DFT results

r2SCAN gives the (100) facet of iron chromium sulfide (space group C2/m) (a half-occupied layer of Fe termination above 2 S) a displacement of surface iron atoms away from the middle of the slab of -0.47 Å.
r2SCAN predicts that the (010) facet of Na₂Mg₂FeH₈ (space group Pbam) (H termination above NaH) has a displacement of surface hydrogen atoms away from the middle of the slab of 0.00 Å.
r2SCAN gives the (101) facet of BaF₄ (space group P2₁/m) (0.5 F (out of 2 F) termination above 1.5 F (out of 2 F) and Ba) a displacement of surface fluorine atoms away from the middle of the slab of 0.07 Å.
r2SCAN predicts that the (211) facet of Nb₃Sb (space group Pm-3n) (Nb termination above NbSb) has a displacement of surface niobium atoms away from the middle of the slab of -0.29 Å.
r2SCAN gives the (10-11) facet of Sc₂(HPO₃)₃ (space group P6₃/m) (H termination above O and ScPO₂) a displacement of surface hydrogen atoms away from the middle of the slab of 0.02 Å.
r²SCAN+rVV10 gives the (100) surface of BaGa2As2 (space group P21/c) (ending in Ba over As) a displacement of surface barium atoms away from the middle of the slab of -0.45 Å.
r2SCAN gives the (11-20) facet of Na₆CoSe₄ (space group P6₃mc) (Na (out of NaSe) termination above Se (out of NaSe) and Na) a displacement of surface sodium atoms away from the middle of the slab of -0.11 Å.
r2SCAN gives the (110) facet of FeSi-type AuBe (Be termination above AuBe) a displacement of surface beryllium atoms away from the middle of the slab of -0.41 Å.
r2SCAN predicts that the (100) facet of CuTi₂O₂(PO₄)₂ (space group P2₁/c) (a half-occupied layer of Cu termination above O) has a displacement of surface copper atoms away from the middle of the slab of -0.71 Å.
r²SCAN+rVV10 gives the (0001) facet of W₃Se₄S₂ (space group P-6m2) (Se termination above W, Se and S) a displacement of surface selenium atoms away from the middle of the slab of 0.00 Å.
r2SCAN predicts that the (10-13) facet of Ba₃(BO₃)As (space group P6₃/mmc) (a half-occupied layer of As termination above BaO₃) has a displacement of surface arsenic atoms away from the middle of the slab of -0.41 Å.
r2SCAN gives the (112) surface of LaPt2ZnSi (space group P4/nmm) (ending in Si over Pt) a displacement of surface silicon atoms away from the middle of the slab of -0.06 Å.
r2SCAN predicts that the (20-1) facet of Ca₂NiPtO₆ (space group C2/m) (a half-occupied layer of Ni termination above 2 O) has a displacement of surface nickel atoms away from the middle of the slab of -0.78 Å.
r2SCAN gives the (100) facet of TaCoB₂ (space group Pnma) (Co termination above Ta) a displacement of surface cobalt atoms away from the middle of the slab of -0.04 Å.
r2SCAN predicts that the (001) facet of La₅V₃O₇S₆ (space group Pmmn) (S termination above 2 La) has a displacement of surface sulfur atoms away from the middle of the slab of 0.08 Å.
r2SCAN predicts that the (100) facet of tetragonal perovskite strontium stannate (O termination above SrSnO) has a displacement of surface oxygen atoms away from the middle of the slab of -0.06 Å.
r2SCAN predicts that the (10-1) facet of bismite (bismuth(III) oxide) (Bi (out of BiO) termination above O (out of BiO) and Bi) has a displacement of surface bismuth atoms away from the middle of the slab of -0.17 Å.
r²SCAN+rVV10 gives the (001) facet of EuGeS₃ (space group P-1) (3 S termination above Eu) a displacement of surface sulfur atoms away from the middle of the slab of 0.02 Å.
r²SCAN+rVV10 predicts that the (110) facet of Sr₃Ga₂As₄ (space group C2/c) (As termination above Ga) has a displacement of surface arsenic atoms away from the middle of the slab of 0.18 Å.
r2SCAN gives the (001) facet of LiPrO₂ (space group P2₁/c) (O termination above LiPrO) a displacement of surface oxygen atoms away from the middle of the slab of -0.05 Å.
r²SCAN+U predicts that the (20-1) facet of Sr₂CrMoO₆ (space group C2/m) (a half-occupied layer of Cr termination above 2 O) has a displacement of surface chromium atoms away from the middle of the slab of -0.35 Å.
r2SCAN predicts that the (111) facet of Au₂P₃ (space group C2/m) (a half-occupied layer of Au termination above P) has a displacement of surface gold atoms away from the middle of the slab of -1.08 Å.
r²SCAN+rVV10 gives the (001) facet of Cu₂AuGaTe₄ (space group I-42m) (a half-occupied layer of Cu termination above 2 Te) a displacement of surface copper atoms away from the middle of the slab of -2.13 Å.
r2SCAN gives the (0001) surface of BaSrNi4Ge2 (space group P-6m2) (ending in half a plane of Ba over Ni) a displacement of surface barium atoms away from the middle of the slab of -0.34 Å.
r2SCAN gives the (110) surface of YPtSb (space group F-43m) (ending in YPtSb over YPtSb) a displacement of surface yttrium atoms away from the middle of the slab of -0.02 Å, a displacement of surface platinum atoms away from the middle of the slab of -0.22 Å and a displacement of surface antimony atoms away from the middle of the slab of 0.13 Å.
r2SCAN predicts that the (010) facet of BaTiOF₄ (space group Pbcm) (3 F termination above Ba) has a displacement of surface fluorine atoms away from the middle of the slab of -0.02 Å.
r2SCAN predicts that the (110) facet of Sc₂BC₂ (space group I4/mmm) (Sc₂BC₂ termination above Sc₂BC₂) has a displacement of surface carbon atoms away from the middle of the slab of 0.02 Å, a displacement of surface scandium atoms away from the middle of the slab of -0.08 Å and a displacement of surface boron atoms away from the middle of the slab of 0.06 Å.
r²SCAN+rVV10 predicts that the (001) facet of cadmium tin arsenide (space group P-4m2) (a half-occupied layer of Cd termination above As) has a displacement of surface cadmium atoms away from the middle of the slab of -1.13 Å.
r2SCAN predicts that the (0001) surface of Zr2N2S (space group P-3m1) (ending in half a plane of S over Zr) has a displacement of surface sulfur atoms away from the middle of the slab of -0.19 Å.
r²SCAN+U+rVV10 predicts that the (100) facet of ferrous tetrafluoroborate (space group C2/m) (a half-occupied layer of F termination above B, a half-occupied layer of F and 2 F) has a displacement of surface fluorine atoms away from the middle of the slab of 0.02 Å.
r2SCAN gives the (010) facet of strontium gallate (space group P2₁/c) (O termination above 2 O) a displacement of surface oxygen atoms away from the middle of the slab of -0.22 Å.
r2SCAN predicts that the (100) surface of Ru4Si3 (space group Pnma) (ending in Ru (out of Ru2Si2) over RuSi (out of Ru3Si), 2 Ru (out of Ru3Si), Si, RuSi2 (out of Ru2Si2) and Si) has a displacement of surface ruthenium atoms away from the middle of the slab of -0.45 Å.